* monoclinic HfTi$_{2}$NiPd$_{3}$As$_{4}$ (Pm): r2SCAN 5d orbital population per Hf atom (occupied states) 3.0, occupied Hf 5d band centre relative to E$_{F}$ -3.30 eV, 3d orbital population per Ti atom (occupied states) 2.9, occupied Ti 3d band centre relative to E$_{F}$ -2.28 eV, 3d orbital population per Ni atom (occupied states) 8.9, occupied Ni 3d band centre relative to E$_{F}$ -2.19 eV
* monoclinic Au$_{8}$GaGe$_{2}$ (P2/m): r2SCAN 4s orbital population per Ge atom (occupied states) 1.7, occupied Ge 4s band centre relative to E$_{F}$ -8.50 eV, 4p orbital population per Ge atom (occupied states) 2.8, occupied Ge 4p band centre relative to E$_{F}$ -4.06 eV